r2SCAN+rVV10 predicts that the reaction Ta(NMe2)5 → TaC8H24N4* + C2H6N* (Ta(NMe2)5 = pentakis(dimethylamido)tantalum) on clean molybdenum (110) surface (surface cell area 1.12 nm²) (remark: this method missed its lab check on barriers; the adsorbed molecule has a nearly broken bond; the saddle may be that of another motion) has a surface reaction barrier starting from the adsorbed state of 1.32 eV.
PW6B95-D3(BJ)//ωB97X-D3(BJ) predicts that the reactant complex of the gas-phase reaction Ru(cyclo[CHCHCHCHN])(EtCp) + C6H5OH → Ru(OC6H5)(EtCp) + cyclo[CHCHCHCHNH] (singlet; second reactant: a molecular model of a phenolic hydroxyl; surface modeled: an oxidised carbon mask, or a resist) (remark: not checked against measurements) has an enthalpy at 298 K with respect to the infinitely separated reactants of -50.3 kJ mol⁻¹.
r2SCAN gives an In atom (bonded to 6 O; 3.15 Å from the defect) at interstitial H (charge -1; as a hydroxyl; nearest metals Zn at 2.1 Å, Zn at 2.3 Å, Ga at 2.3 Å, In at 2.7 Å and In at 3.0 Å) in amorphous indium gallium zinc oxide with an atomic ratio of In:Ga:Zn = 2:1:1 (remark: such values missed their lab check, which had only other elements; a learned potential made the glass; it may ionize in a larger cell; metals trap two of the electrons, and in HSE06 such forms are almost never as stable as charge +1) a ¹¹⁵In quadrupole coupling C_Q (eQV_zz/h) of -150 MHz and a quadrupolar asymmetry of 0.20.
rev-vdW-DF2 predicts that an ordered monolayer of the amine C12H27N (R-NH2 → RNH2*, R = dodecyl) on bare Co(0001) substrate (4.76 molecules/nm², 1 per cell) has a number of gauche defects in the tails of 0 per cell, a mean number of adsorbate–substrate bonds of 1 per molecule and an adsorbate nitrogen to surface cobalt bond length of 2.13 angstrom.
rev-vdW-DF2 gives a bilayer of α-In2Se3 (fourfold side up) on α-In2Se3 (fourfold side down) in AbBcA AcBbA stacking (out-of-plane pressure of 1 GPa, stacking labeled bottom to top, anions in uppercase) (remark: not checked against measurements; a layer's own planes slip at some shifts, so it may keep its form only by symmetry; sensitive to the choice of valence shells) an energy (enthalpy) relative to AbBcA BaCcB stacking of 184.30 meV per unit cell and an interlayer distance between facing atomic planes of 3.593 angstrom.
DD-PBE0 on HSE06 geometries predicts that a C-on-O substitution in alpha-Al2O3 (charge +3, spin 1/2, about C1 symmetry, nucleus: Al with 5 O at 1.85 to 1.97 Å and 1 C at 2.18 Å, 2.18 Å from the atom with the most spin) has an aluminum-27 nuclear quadrupole coupling eQV_zz/h of 5.25 MHz and a site spin magnetisation (Voronoi-cell integration) of 0.030 electrons.
scalar-relativistic PBE0 predicts that an isolated Tc⁰–In⁰ atom pair (head-on impact, CM-frame energies, lowest electronic state obtained) (remark: not checked against measurements) has a turning-point distance for a collision energy of 1000 eV of 0.701 angstrom and a turning-point distance for a collision energy of 3000 eV of 0.501 angstrom.
LAK on r2SCAN geometries predicts that an O atom (bonded to 2 In and 1 Ga at 1.81 to 2.19 Å) in amorphous In-Ga oxide (In:Ga = 3:1) (defect-free, quenched sample 2) (remark: such values missed their lab check; a learned potential made the glass) has an oxygen-17 quadrupolar coupling C_Q of 5.00 MHz.
PBE0-D3(BJ)//ωB97X-D3(BJ) predicts that the gas-phase oxidative addition Ru(CH3)Cp(CO) + SiH2Cl2 → RuH(SiHCl2)(CH3)Cp(CO) (remark: the same calculation in ωB97M-V missed its lab check on transition metals' reaction enthalpies; the bond is only partly broken in the product) has an enthalpy of reaction at 298 K of -186.9 kJ mol⁻¹.
r2SCAN+rVV10 predicts that the reaction O-H* + Hf(NMe2)4 → O-Hf(NMe2)3* + HNMe2 (Hf(NMe2)4 = tetrakis(dimethylamido)hafnium) at a full inhibitor layer of benzotriazole (bound by benzotriazole + OH* → C6H4N3* + H2O; 2.1 per nm²), less one molecule per cell, on amorphous SiO2 with 4.1 OH per nm² (1.45 nm² cell) (remark: one patch of a glass that a learned potential made; the reference layer relaxed to a lower form; the slab has a lower form) has a reacting H-N distance at the transition state of 2.25 angstrom, a reacting Hf-O distance at the transition state of 2.34 angstrom, a smallest of 3 reacting O–H interatomic distances at the saddle point of 0.98 angstrom, a reacting oxygen–hydrogen distance at the transition state, longest of 3 of 1.68 angstrom and a reacting Hf-N distance at the transition state of 2.14 angstrom.
DD-RSH-CAM gives a P-on-C substitution in B4C (space group #8) (at the 2a Wyckoff position with 6 B nearest neighbours, average distance 1.74 Å) (remark: a charge may not be stable; this method missed its lab check) a (3-/-) thermodynamic transition level above the valence band edge of 3.99 eV and a (3-/-) thermodynamic transition level below the conduction band edge of 0.02 eV.
vdW-DF2 gives CH2 on the TiN(111) surface passivated by a complete layer of NH where the next N layer would be (coverage 1.08 per nm², reacted: CH3 (with H from the surface, on N)) (remark: not checked against measurements; an idealized termination; other products may be lower) an energy change on reactive adsorption of the gas-phase molecule (negative if exothermic) of -4.03 eV.
HSE06 on r2SCAN geometries predicts that an O atom (bonded to 3 In and 1 Zn; to 2 In and 1 Zn without the defect; 3.54 Å from the defect) at an O vacancy (charge +2; the missing O was bonded to 4 In; nearest metals In at 2.3 Å, In at 2.5 Å, In at 2.6 Å, In at 2.7 Å and Zn at 3.2 Å) in amorphous InZnO_x (In/Zn = 5/1) (remark: such values missed their lab check; a learned potential made the glass) has an oxygen-17 quadrupolar coupling C_Q of 4.16 MHz.
PBEsol on r2SCAN+rVV10 geometries gives a β-Ga2O3(001) slab in vacuum (6 cation layers, bulk space group C2/m) (2×1 slab with H2O adsorbed on both sides, 4 per 37 Å² on each, indexed to a 12.2 × 3.0 × 5.8 Å cell) (remark: the same calculation in r2SCAN+rVV10 missed its lab check) a specific surface energy (mean of both faces, relative to the crystal and free H2O at 0 K) of -0.92 J m-2 and an E_ads per H2O on the clean slab (negative if exothermic) of -1.358 eV.
HSE06 on r2SCAN+rVV10 geometries gives wurtzite-structure AlN containing 8.33 at.% calcium and 8.33 at.% silicon relative to total cations ((0001) thin film, in-plane biaxial strain -3%, one Al40Ca4Si4N48 quasirandom supercell, homogeneous ferroelectric switching along the path through the planar h-BN-like configuration) (remark: not checked against measurements) a polarization reversal barrier of 686.3 meV per formula unit.
LAK on r2SCAN geometries predicts that an O atom (bonded to 2 Ga and 1 Zn at 1.83 to 2.01 Å) in amorphous InGaZnO4 with a low mass density of 5.53 g cm⁻³ (defect-free quenched configuration #1) (remark: such values missed their lab check; a learned potential made the glass) has an oxygen-17 quadrupolar coupling C_Q of 4.92 MHz.
r2SCAN+rVV10 predicts that a surface Si atom (bonded to 3 O and N; 1.8 Å below the surface's top heavy atom) of amorphous Si2N2O with 1.7 NH2, 3.4 OH and 3.4 NH per nm² (remark: one small patch, and a learned potential made the glass; the surface is metastable, as it has a lower form) has a shortest Si–O bond of 1.62 angstrom, a distance from Si to its farthest bonded O neighbor of 1.64 angstrom and a d_Si-N of 1.72 angstrom.
LAK on r2SCAN geometries predicts that an O atom (bonded to 3 In at 2.06 to 2.11 Å) in amorphous indium gallium zinc oxide with an atomic ratio of In:Ga:Zn = 4:2:3 (defect-free quenched configuration #6) (remark: such values missed their lab check; a learned potential made the glass) has an oxygen-17 quadrupolar coupling C_Q of 4.16 MHz.
r2SCAN+rVV10 on rescaled rev-vdW-DF2 geometries predicts that Mg-substituted PtSi(011) (Si-terminated, one Si → Mg, site depth 3.1 Å) (unit cell with b < a < c) (remark: the same calculation in rev-vdW-DF2 missed its lab check on pure metals) has a substitutional energy of Mg at the Si site (μ_Mg and μ_Si from the pure solids) of -0.65 eV and an energy of segregation from the corresponding site 5.1 Å deep to this site (negative if favorable) of -0.11 eV.
PBEsol predicts that randomly located oxygen interstitial defects (O_i) in Al3Sc (space group #221) (12.0 for every 100 atomic sites of the perfect crystal) has an atomic RMSD from ideal lattice sites of 0.12 angstrom, a largest principal strain against the perfect crystal at equal volume (in any cell, uncertain by up to 2 points) of 0.4 %, an average number of Al neighbors per interstitial atom of 3 and an average number of Sc neighbors per interstitial atom of 1.
r2SCAN+rVV10//rev-vdW-DF2 gives HCl* → Cl* + H* on CO-precovered Ir(111) (5.8 CO/nm²) (supercell area of 1.03 nm²) (remark: the same calculation in rev-vdW-DF2 missed its lab check on clean surfaces' barriers; it binds differently on the clean surface) a transition-state energy relative to that on the clean surface, both referenced to the gas phase of 0.05 eV.
B2GP-PLYP-D3(BJ)//ωB97X-D3(BJ) predicts that the gas-phase ion-pair formation e⁻ + GeEt → Ge⁻ + C2H5⁺ + e⁻ (remark: not checked against measurements) has a minimum energy thermochemically required for the reaction at 0 K of 9.35 eV.
transition-state theory on r2SCAN+rVV10 predicts that the reaction Si-H + H2O → Si-OH + H2 of one molecule with one Si-H bond in hydrogenated amorphous silicon carbonitride (SiCN:H) with 21% H (modelled as Si46N32C26H28) (at one 1.46 Å bond picked as typical, with the attacked Si bonded to 1 H and 3 N, and the leaving H to 1 Si) (remark: not checked against measurements; the glass is a bond-switching model; other bonds change too; this glass's gap and easiest reactions may be those of defects; no tunnelling or back reaction) has a common logarithm of the rate constant in s⁻¹ at T = 400 °C, given a molecule neighboring the bond of -1.2, a log10 of the rate in s⁻¹, normalized per bond, at the equilibrium gas loading for 1 bar and 400 °C of -7.1, a common logarithm of the rate constant in s⁻¹ at T = 900 °C, given a molecule neighboring the bond of 4.9 and a log10 of the rate in s⁻¹, normalized per bond, at the equilibrium gas loading for 1 bar and 900 °C of -1.8.
ωB97M-V/SMD//B3LYP-D4 gives the third transition state of H2PO4⁻ attack on the silicon nitride model cluster Si(NHSiH3)2F-NHSiH3 in aqueous solution (Si–N cleavage pathway) (3 further explicit waters, etchant at 1 mol/L, associative path; at this point: Si-N breaks) a Si–N(leaving group) Wiberg bond index of 0.10, an intrinsic atomic orbital partial charge on the central silicon atom of 1.86 e and a partial charge on the leaving nitrogen from intrinsic atomic orbital analysis of -1.01 e.
PBEsol predicts that Heusler ScCu2In (space group Fm-3m) (remark: not checked against measurements) has a Sharvin conductance per unit area through the (001) plane of 0.546 ×10¹⁵ S/m², a Sharvin conductance per unit area through the (110) plane of 0.557 ×10¹⁵ S/m², a Sharvin conductance per unit area through the (111) plane of 0.594 ×10¹⁵ S/m² and a direction-averaged specific Sharvin conductance of 0.568 ×10¹⁵ S/m².
ωB97M-V/C-PCM//B3LYP-D4 gives H3PO4-promoted Si–N hydrolysis of the silicon nitride model cluster Si(NH2)F2-NHSiH3 in water (associative alternative to the lowest reaction path identified, at 1 M etchant with 3 more explicit waters) (remark: this method missed its lab check; ωB97M-V's Si-N barriers are far below those from measured etch rates) a Gibbs free energy of activation ΔG‡ at 25 °C for the greatest climb from the reactants or any previously reached minimum of 59.1 kJ mol⁻¹.
PBE0-D3(BJ) on r2SCAN+rVV10 geometries gives the reaction Si-O + HF → Si-F + H-O of one molecule with one Si-O bond in organosilicate glass (SiCOH) with 25% of the bridging O atoms replaced by CH2 (Si32C16O48H32 supercell) (for one 1.62 Å Si–O bond selected for low product energy, attacked Si coordinated by 4 O, leaving O by 2 Si, Si–O–Si angle 162°) (remark: barely checked against measurements; the glass is a bond-switching model; probably about 0.2 eV too low, to judge by coupled cluster on molecules) an E(TS) − E(free molecule) − E(empty glass) of 0.80 eV and a ΔE‡ relative to the molecule's lowest minimum beside the bond of 1.06 eV.
DD-RSH-CAM gives a B-on-Zn substitution in ZnTe (remark: spin-orbit coupling matters here, and is left out; this method missed its lab check) a (-/+) thermodynamic transition level above the valence band edge of 2.03 eV and a (-/+) thermodynamic transition level below the conduction band edge of 0.78 eV.
HSE06 ΔSCF on r2SCAN geometries gives a Sb-on-Y substitution in cubic Y2O3 (space group #206) (charge -2, on the Y site with 6 O at 2.25 to 2.33 Å, atom: Sb with 3 O at 2.11 to 2.54 Å, part of the defect) (remark: such values missed their lab check, which had only other elements) a Sb 3d core-level shift with respect to Sb_Y in the +2 charge state of -3.53 eV.
PBE0-D3(BJ) predicts that the gas-phase reaction AsH2(NHMe) → AsH + MeNH2 (remark: not checked against measurements; the products need a change of spin) has a ΔH^‡(298 K), single step of 181.0 kJ mol⁻¹ and a ΔS‡ (298 K, 1 bar), one step of 1 J/(mol K).
r2SCAN+rVV10//rev-vdW-DF2 predicts that the reaction CH2CC* → CHCC* + H* on Si-terminated tetragonal MoSi2(112) (remark: not checked against measurements) has a reaction energy at infinite separation of the adsorbed species of -0.47 eV.
one-shot HSE06 on r2SCAN+rVV10 orbitals and geometries gives a freestanding HfO2 membrane with (100) faces and 6 cation layers, derived from the polar oIII polymorph (Pca2_1) (polar axis c, 1×2 cell, bare, doped with 1 La for Hf and 1 interstitial H per 51 Å² cell, dopants in the middle layers) (remark: not checked against measurements; the doped film is only metastable) a doping reaction energy (reactants: H2O and hexagonal La2O3, by-product: monoclinic HfO2) of 0.682 eV per La.